Calculated properties

ZrO2 [P42/nmc], +0.75% shear strain between [100] and [001] / PBEsol / energy relative to the unstrained structure: 0.061 meV per atom / shear stress component: 0.248 GPa
ZrFeZn5 [P4/mmm, tetragonal] / LDA / density of states within about 0.2 eV of the Fermi energy: 0.728 states/eV per atom / degree of spin polarisation around E_F: -41.82 % / maximum site-projected spin moment: 2.149 μB